Computed values

formula	symmetry	case	method	remark	result
Ir diffusion along the (10-11)[1-210] symmetric tilt grain boundary in hcp Ru	-	-	RPBE	the same calculation in r2SCAN missed its lab check	activation energy including any defect formation (along [1-210]) 3.59 eV; activation energy including any defect formation (along [10-1-2]) 4.28 eV; activation energy in the easiest direction minus the bulk's -1.43 eV; activation energy in the easiest direction minus the bulk's, plus the segregation energy -1.44 eV
SiCl<sub>4</sub>(ads) → SiCl<sub>3</sub>(ads) + Cl(ads) on Si-terminated CoSi<sub>2</sub>(111), iPr-amd-precovered at 1.3 nm⁻²	-	1.49 nm² cell, iPr-amd: N,N'-diisopropylacetamidinate	optB88-vdW//rev-vdW-DF2	the same calculation in rev-vdW-DF2 missed its lab check on clean surfaces' barriers; the saddle is mainly another motion than the bond's breaking	activation barrier from the adsorbed reactant 0.99 eV; energy of the transition state relative to the gas-phase reactant 0.35 eV
the aqueous oxidation of the Si-Si bond of SiF3-SiH2PH2 (a cluster model of phosphorus-doped silicon) by peracetic acid	-	3 further explicit waters, etchant at 1 mol/L, multistep oxidation	r²SCAN-D4/SMD//B3LYP-D4	this method missed its lab check	Gibbs energy of the reactant complex relative to the separated reactants (25 °C) 24.8 kJ/mol; Gibbs energy of the first transition state relative to the separated reactants (Si-O forms and H transfer, 25 °C) 26.2 kJ/mol; Gibbs energy of the intermediate relative to the separated reactants (adduct, 25 °C) 9.7 kJ/mol; Gibbs energy of the second transition state relative to the separated reactants (2 Si-O bonds form, Si-Si breaks and O-O breaks, 25 °C) 0.3 kJ/mol; Gibbs energy of the product complex relative to the separated reactants (25 °C) -510.3 kJ/mol
aqueous-phase rupture of the Zr–N linkage in Zr(OH)<sub>3</sub>-NH<sub>2</sub>, a molecular model of surface-oxidised zirconium nitride, by water alone	-	hydrolyzed in pure water, 3 more waters included explicitly	LC-ωPBE-D3(BJ)/SMD//B3LYP-D4	this method missed its lab check; includes the metal's uptake of water; the metal may hold too few waters	Gibbs energy of the product complex relative to the separated reactants (25 °C) -90.1 kJ/mol
F⁻-induced Ge–Si bond scission in the SiGe model cluster GeH<sub>2</sub>(SiH<sub>3</sub>)-SiH<sub>3</sub> in water	-	etchant 1 mol dm⁻³, 1 additional explicit solvent water, direct route with no adduct	ωB97M-V/C-PCM//B3LYP-D4	this method missed its lab check; with so few waters the separated reactants lie too high, so the etchant seems too reactive	Gibbs energy of the reactant complex relative to the separated reactants (25 °C) 32.0 kJ/mol; Gibbs energy of the first transition state relative to the separated reactants (Ge-F forms, Ge-O forms and Ge-Si breaks, 25 °C) 125.9 kJ/mol; Gibbs energy of the intermediate relative to the separated reactants (with the bond broken and a new group on the center, 25 °C) 116.8 kJ/mol; Gibbs energy of the second transition state relative to the separated reactants (H transfer, 25 °C) 128.9 kJ/mol; Gibbs energy of the product complex relative to the separated reactants (25 °C) 33.2 kJ/mol
Cl substituting for Al at the Σ5 (310)[001] symmetric tilt grain boundary in θ-CuAl2	-	solute concentration per unit boundary area: 2.2 nm⁻²	PBEsol + Landauer transport	the same calculation in r2SCAN missed its lab check on pure metals' clean boundaries; may include another fault beside the boundary; may not be converged	specific resistance added to the clean boundary's 0.306 fΩ m²; specific resistance 0.753 fΩ m²; mean electron reflection probability 41.8 %; Landauer conductance per area 0.5559 ×10¹⁵ S/m²
monoclinic ZrO2	P21/c	Cd on Zr's site, net spin 1 μB at charge -1 and 0 μB at charge -2	HSE06 hybrid DFT	one charge is never the lowest (negative U); the host also self-traps holes; such energies were too low in their lab check	vertical emission energy if radiative (hole capture at charge -2) 0.12 eV; vertical photoionization energy (hole release from charge -1) 2.40 eV
Pd at the coincidence interface of Ru(0001) with N-terminated TiN(111)	-	one solute atom per 1.01 nm², matched at 16:13 surface cells, rotated by 13.9°, TiN strained by 0.3% and 0.3%	r2SCAN meta-GGA	not checked against measurements; an idealized interface, with no sites tried inside the TiN	free-surface segregation energy from a substitutional site in bulk Ru (negative if bound) (solute on the Ru fracture surface) -0.81 eV
HF-loaded (1.0 per nm²) GaN(10-10) with one F bound to each top Ga and one H bound to each top N	-	reaction HF(g) → HF(surface, split or whole), cell area 0.99 nm²	HSE06//r²SCAN+rVV10	not checked against measurements	mean reaction energy (from zero up to this coverage) -0.41 eV
surface-bound SiI<sub>2</sub> on (210)-oriented HfSi (silicon termination, axial lengths b < c < a)	-	-	rev-vdW-DF2	-	zero-point energy change on adsorption 0.02 eV; net Bader charge on the adsorbate -0.66 e; work function change on adsorption (one adsorbate per 1.07 nm²) 0.22 eV; highest harmonic wavenumber of the adsorbate 277 cm-1
4H-SiC	P63mc	Ti on Si's site next to interstitial O, 4H polytype, charge +1, Cs symmetry	HSE06 at r²SCAN's lattice	-	bond length O-C (at the defect) 1.361 Å
WSe<sub>2</sub> 6-layer with stacking sequence AbA/BcB/CaC/BcB/CaC/BcB	-	stacking written from the bottom layer up, anion sites capitalized	r²SCAN+rVV10	not checked against measurements	share of the conduction band minimum on layer 5 from the bottom 13 %; share of the conduction band minimum on layer 6 from the bottom 5 %
polar o-phase (Pca21) HfO<sub>2</sub> (010) film with 6 layers of metal ions and vacuum on both sides	-	P ∥ c, 2 × (O → 2 F) per face, 26 Å² cell	r²SCAN+rVV10	not checked against measurements; it may have no barrier to the lower form; only metastable	surface energy (mean of both faces, relative to the crystal and free HF and H2O at 0 K) -1.0 J/m2; energy relative to the bulk monoclinic (P21/c) phase and free HF and H2O at 0 K -238.8 meV per cation; energy above the lowest structure found for this film 78 meV per cation; magnitude of the difference between its faces' vacuum levels 0.00 eV
a-InGaZnO<sub>4</sub> (low density, 5.53 g/cc)	-	O atom (neighbours Ga at 1.85 Å (which has 4 O), Ga at 1.89 Å (4 O), Zn at 2.03 Å (4 O); 2.53 Å from the defect) at an O vacancy (charge +2; the missing O was bonded to 1 In, 1 Ga and 1 Zn; nearest metals Zn at 2.4 Å, In at 2.5 Å, Ga at 2.7 Å, Zn at 3.0 Å and In at 3.2 Å)	LAK with a full core hole on r²SCAN geometries	such values missed their lab check; a learned potential made the glass	shift of the onset of the O K-edge absorption (relative to the same atom without the defect) 0.06 eV; shift of the centroid of the O K-edge absorption (relative to the same atom without the defect) -0.23 eV
hydroxylated hexagonal La2O3(0001), with 10.0 OH per nm²	-	reaction O-H* + O-AlEt2* → (O)2AlEt* + C2H6 (later ligand exchange; following O-H* + AlEt3 → O-AlEt2* + C2H6; the grafted Al is bonded to one O and one OH of the surface), 1.20 nm² cell	transition-state theory on rev-vdW-DF2//r²SCAN+rVV10	r2SCAN+rVV10 missed its lab check on barriers; may be largely strain; other bonds change too	log10 of the rate constant of crossing the barrier in s⁻¹ (100 °C) 0.1; log10 of the rate constant of crossing the barrier in s⁻¹ (200 °C) 2.8; log10 of the rate constant of crossing the barrier in s⁻¹ (300 °C) 4.6; log10 of the rate constant of crossing the barrier in s⁻¹ (400 °C) 5.8
beta-Ga<sub>2</sub>O<sub>3</sub>	C2/m	pair made of a Be-for-Ga substitution and a Ga vacancy, charge -1, spin 1/2, on the Ga site with 4 O at a mean 1.84 Å and the Ga site with 6 O at a mean 2.00 Å, about C1 symmetry, nucleus: O with 1 O at 1.30 Å and 1 Ga at 2.20 Å, with the most spin	DD-PBE0 on HSE06 geometries	this charge is never the stable one; the ground state is unsure	isotropic ¹⁷O hyperfine coupling a -47.4 MHz; axial ¹⁷O hyperfine coupling b (A∥ = a + 2b) -90.3 MHz; quadrupole coupling eQVzz/h of ¹⁷O 15.5 MHz; net spin on the atom (in its Voronoi cell) 0.517 electrons
gas-phase conversion of SiBrI<sub>3</sub> to SiI<sub>4</sub> via protonolysis by HI with release of HBr	-	-	CCSD(T)//ωB97X-D3(BJ)	the same calculation in ωB97M-V missed its lab check on activation energies; its basis overbinds saddles with such heavy atoms, so the barrier is probably too low	activation enthalpy at 298 K (from separated reactants, singlet path) 172.0 kJ/mol
gas-phase ion-pair formation e⁻ + SbH2(NMe2) → SbH2⁻ + NMe2⁺ (rearranged) + e⁻	-	-	ωB97M-V//ωB97X-D3(BJ)	not checked against measurements	thermochemical threshold energy at 0 K 6.45 eV
cubic SiC (3C, F-43m) with 6.25% of the silicon atoms replaced by beryllium (3.0×10²¹ cm⁻³)	-	periodic dopant array, charge state q = 0, cell fixed to the undoped r2SCAN lattice, local symmetry -43m, no SOC	TASK on r²SCAN geometries	not checked against measurements; another form is close in energy, and other methods may prefer it; the band is ill-defined at some k-points	spectral weight kept by the unfolded band (at the Fermi surface) 65 %; share of the band on Be (at the Fermi surface) 4.0 %; share of the band on the replaced atom before doping (at the Fermi surface) 1.8 %
nitrogen dangling bond with three Ga neighbours plus an added F atom, near the interface of Si<sub>3</sub>N<sub>4</sub> grown on the polar faces of GaN	-	at a depth of 1.0 Å in GaN, measured from interface 2 between its N face (000-1) and Si<sub>3</sub>N<sub>4</sub>	HSE06 hybrid DFT	one site in one model; the site was built around H, so may be tight; a lower structure may be missing; the passivant doesn't stay bonded at the defect; the defect moves or rebonds away from this site; its depth differs with its charge; not checked against measurements	binding energy (positive if bound) relative to a free F atom (charge -1 before and after) 2.40 eV; binding energy (positive if bound) relative to a free F atom (Fermi level at mid-gap of GaN) 2.40 eV; binding energy (positive if bound) relative to a free F atom (Fermi level at the CBM of GaN) 3.74 eV
SiH<sub>3</sub>CH<sub>3</sub>* → SiH<sub>2</sub>CH<sub>3</sub>* + H* on Co/Si-terminated CoSi(100) with 3.4 preadsorbed CH<sub>2</sub>CHCH<sub>2</sub> per nm²	-	A = 1.17 nm²	rev-vdW-DF2	the barrier may be too high, as the path starts above the reactants' lowest state; the layer rearranges into a higher form than its reference, and a lower one may exist	Si-H distance in the transition state (breaking bond) 2.57 Å; magnitude of the transition state's imaginary frequency (rigid slab) 427 cm-1; net Bader charge on the adsorbate in the transition state -0.24 e; zero-point correction to the forward barrier -0.08 eV
Cu2O	Pn-3m	S migration by the interstitial mechanism, path: the lowest for long-range travel, charge 0	r2SCAN meta-GGA	a rival form or path lies close; the supercell may bias an open shell's anisotropy; an unconfirmed saddle; depends on the cell's size; not checked against measurements	slope of the migration barrier with tensile biaxial strain in the (001) plane (minimum over orientations) -28 meV/%; slope of the migration barrier with tensile biaxial strain in the (001) plane (maximum over orientations) 80 meV/%; slope of the migration barrier with tensile strain under uniaxial stress along [110] (minimum over orientations) -47 meV/%; slope of the migration barrier with tensile strain under uniaxial stress along [110] (maximum over orientations) 35 meV/%
diamond-cubic Ge	-	pair made of a N substitutional and an interstitial O atom, spin-polarized, total moment 1 μB at charge state 0 and 0 μB at charge state -1	r2SCAN meta-GGA	this method missed its lab check	transition level above valence band (0/-1) 0.19 eV; transition level below conduction band (0/-1) 0.26 eV
CH<sub>3</sub>N(CH<sub>3</sub>)CH<sub>2</sub>CHNCH<sub>3</sub>(ads) → CH<sub>3</sub>N(CH<sub>3</sub>)CH<sub>2</sub>CHNCH<sub>2</sub>(ads) + H(ads) on Al-terminated NiAl(100)	-	-	r²SCAN+rVV10//rev-vdW-DF2	not checked against measurements	reaction energy (each species adsorbed separately) 0.06 eV
zincblende GaAs	F-43m	pair made of a N-for-As substitution and an As vacancy, spin-polarized, total moment 0 μB at charge state +3 and 1 μB at charge state +2	r2SCAN meta-GGA	one charge is never the lowest (negative U); one charge would lose its carrier to a band; such barriers missed their lab check, and real ones can be far lower	classical capture barrier from the configuration-coordinate curves (hole capture at charge +2) 0.10 eV; Marcus capture barrier (hole capture at charge +2) 0.10 eV
alpha-Al<sub>2</sub>O<sub>3</sub>	-	pair made of a C-for-O substitution and a Ge-for-Al substitution, charge 0, spin 1/2, about C1 symmetry, nucleus: Al with 5 O at 1.86 to 2.05 Å and 1 C at 2.03 Å, 2.03 Å from the atom with the most spin	PBEsol on HSE06 geometries	the isotropic part lacks core polarization	isotropic ²⁷Al hyperfine coupling a 71.1 MHz; axial ²⁷Al hyperfine coupling b (A∥ = a + 2b) 7.61 MHz
gas-phase reaction MgCp(OtBu) → MgCp + OtBu	-	-	a collision-limit estimate on ωB97M-V//PBE0-D3(BJ)	not checked against measurements	log10 of an upper bound on the high-pressure rate constant in s⁻¹ (200 °C) -27.1; log10 of an upper bound on the high-pressure rate constant in s⁻¹ (300 °C) -19.2; log10 of an upper bound on the high-pressure rate constant in s⁻¹ (400 °C) -13.6
GaSb	F-43m	gallium recoil atom, PKA bonded to 4 Sb, 144-atom supercell, T = 0 K, recoil about 3° off [111] and 3° from the direction to a bonded neighbor, impact parameter 0.1 Å with the Sb atom 2.6 Å ahead	r²SCAN molecular dynamics	-	greatest kinetic energy of any other atom (after a recoil of 6.91 eV) 4.5 eV; greatest kinetic energy of any other atom (after a recoil of 8.29 eV) 5.5 eV; greatest kinetic energy of any other atom (after a recoil of 9.95 eV) 6.9 eV; greatest kinetic energy of any other atom (after a recoil of 11.9 eV) 8.4 eV
a-Ta<sub>2</sub>O<sub>5</sub> (4.7 OH/nm²)	-	surface O atom (bonded to H and Ta, and to Hf of the adsorbate; 0.9 Å below the adsorbate-free surface's top heavy atom) beside the adsorbed product of the step O-H* + O-Hf(NEtMe)3* → (O)2Hf(NEtMe)2* + HNEtMe (earlier: Hf(NEtMe)4 binds at O-H and loses NEtMe as HNEtMe), at a coverage of 0.79/nm²	HSE06 ΔSCF on r²SCAN+rVV10 geometries	its lab check passed, but had no case like this; one small patch, and a learned potential made the glass; the surface is metastable, as it has a lower form; the product may have lower forms	core-level O 1s binding energy (from the vacuum level of the adsorbate-free surface, calibrated to one measured line) 536.73 eV; core-level O 1s binding-energy shift (relative to the substrate's own line) 1.42 eV
indium zinc oxide (amorphous, 2 In per 1 Zn)	-	O atom (bonded to 3 In and 1 Zn; 3.42 Å from the defect) at an O vacancy (charge +2; the missing O was bonded to 3 In; nearest metals In at 2.1 Å, In at 2.5 Å, In at 2.8 Å, Zn at 3.0 Å and Zn at 3.3 Å)	r2SCAN meta-GGA	not checked against measurements; a learned potential made the glass; includes a lasting rearrangement of the glass; without the cell's charged background, about 0.2 eV higher per unit of positive charge; with the core hole its sign may differ	initial-state O 1s binding-energy shift (relative to its element's mean in the defect-free film) -0.17 eV; initial-state O 1s binding-energy shift (relative to the same atom without the defect) -0.04 eV
bare Co(0001)	-	C atom (bonded to 3 H and C; one of 2 alike) of intact adsorbed acetylacetone (enol), coverage 1.19 per nm²	RPBE ΔSCF on r²SCAN+rVV10 geometries	not checked against measurements	core-level C 1s binding-energy shift (relative to C bonded to 3 H and C in gaseous Hacac, a mean over 2 such atoms, after adding the adsorbate-free surface's work function) -1.59 eV
adsorbed CH<sub>2</sub>OH on Mo(321) with preadsorbed F at 10.8 atoms/nm²	-	A = 1.11 nm²	rev-vdW-DF2	-	net Bader charge on the adsorbate -0.27 e; work function change on adsorption 0.06 eV; highest harmonic wavenumber of the adsorbate 3560 cm-1